Simulation summary

- Co4IrPt4 (space group Cmcm), double counting: fixed, kelvin: 600: r2SCAN+DMFT at 600 K with a fixed double counting magnetic ions' share of the states at the poorer edge of the gap by DMFT, taken as 0 if there is no gap or a wide band sets it 0.00 %
- Ag3TaS4 (space group P-43m): HSE06 calculated least direct gap 3.34 eV
- ZnErTlS3 (space group Cmcm, no. 63): r2SCAN+rVV10 density 6.25 g/cm³, energy above competing phases 47 meV/atom
- FeNbSi2 (111) surface (space group Pbam, no. 55): r2SCAN surface energy 2.23 J/m²
- Al6GaSb7 (space group I-4m2, no. 119): HSE06 with spin-orbit coupling excess of the least direct gap over the band gap by HSE06 with spin-orbit coupling 0.00 eV, narrowing of HSE06's band gap by spin-orbit coupling 0.23 eV
- Pt3IrS4 (space group Cmmm): r2SCAN calculated band gap 0.00 eV
- Pb4TiIr3O14 (space group R-3m): r2SCAN density 10.18 g/cm³, energy above competing phases 34 meV/atom, cohesive energy 4.88 eV/atom, states at Fermi level 0.19 per eV per atom
- Sn2Sc2La2O (space group I4/mmm, no. 139): r2SCAN bulk modulus 75 GPa
- TcSn16Zr7O47F (010) surface (space group Cm, no. 8): r2SCAN surface energy 1.75 J/m²
- AlZr3Ge2Si3 (space group Fdd2, no. 43): r2SCAN shear modulus 87 GPa, Young's modulus 212 GPa
- Li4SrO (space group P4/nmm), (001) surface: r2SCAN surface energy 0.46 J/m²
- LaCu2Si2 (space group I4/mmm): r2SCAN bulk modulus 113 GPa
- TiCo2Ni (space group P4/mmm), interstitial H: r2SCAN binding energy of one added H atom 0.04 eV, volume that one added H atom takes up 0.4 Å³, change of the cell's net moment with one H atom added -0.98 μB, net moment lost on adding one H atom 0.98 μB
- alpha-germanium(II) sulfide: optB86b-vdW density 4.20 g/cm³, energy above competing phases -77 meV/atom [experimental value: density = 4.2 g/cm³ (orthorhombic, B16 type)]
- BeGeN2 (space group Pmc2_1, no. 26), carriers: holes: HSE06 with spin-orbit coupling where it matters, at 300 K density-of-states mass of the holes in HSE06 1.19 mₑ
- MgSe (magnesium selenide) (space group Pm-3n, no. 223): the study of doping limits (r2SCAN, against HSE06's band edges) p-type doping limit above the valence-band top -0.35 eV